Crystal, System, Method, Remark, "Zr 3d5/2 binding energy (referenced to the vacuum level of the adsorbate-free surface, calibrated to one measured line) [eV]"
OH-terminated m-ZrO2(-111) (4.5 bridging OH nm⁻²), "surface Zr atom (bonded to 6 O, and to F of the adsorbate; 1.4 Å below the adsorbate-free surface's top heavy atom; one of 2 alike) beside reacted F2 (split into 2 × F (on Zr)), surface coverage 0.75 nm⁻²", r²SCAN ΔSCF on r²SCAN+rVV10 geometries, "its lab check passed, but had no case like this; its calibration, in a metal, may not carry over; other products may be lower; less sure for a transition metal in a compound", 186.30